DFT results

At the HSE06 level, monoclinic InSc4YN6 (C2/m) shows a calculated band gap of 1.9 eV.
At the SevenNet-0 (machine-learned potential) level, cubic Al4Ni3Co (Im-3m) (biaxial ε∥ = -1%, (001) plane) shows an energy relative to the unstrained cell of 0.690 meV/atom and a mean in-plane stress, positive in tension of -0.915 GPa.
At the AM05 level, TlInSSe (R3m) shows a lowest optical phonon at the zone centre (negative if imaginary) of 40.47 cm⁻¹.
According to PBE+D3, cubic ordered In0.25Ga0.75As (P-43m) has a volume of 25 Å³/atom.
According to HSE06, hexagonal ThRb2F6 (P-62m) (in the unit cell of K2ThF6) has a calculated smallest direct gap of 9.161 eV.
According to revPBE, hexagonal SiC (silicon carbide) (P-6m2) (remark: doubtful: it includes the strain energy of another functional's geometry) has an energy relative to the zinc blende structure of 1300 meV/atom.
At the LDA level, orthorhombic B2NP (Pmm2) shows a calculated band gap of 0.4 eV.
According to PET-OMat-S (machine-learned potential), rhombohedral Al2FeBiO6 (R3) (remark: not the ground state; without LO-TO splitting) has a top optical phonon of 691 cm-1.
According to PBE, cubic CeB6 (cerium hexaboride) (Pm-3m) (remark: doubtful) has a density of states within about 0.2 eV of the Fermi level of 0.754 states/eV per atom and a spin polarisation near the Fermi level of 68.54 %.
At the PET-OMAD-S (machine-learned potential) level, In3As2Sb (Cm) (Cm order with 50% unlike pairs) shows a volume of 30 Å³/atom.
At the r²SCAN level, hexagonal B3V3N8 (P-6) (-4.5% uniaxial deformation along [1-100]) shows a volume of 10 Å³/atom.
According to PBE+U, Ca2CoF6 (Cmce) has a lattice constant a of 16.16 Å, a lattice constant b of 5.452 Å and a lattice constant c of 5.445 Å.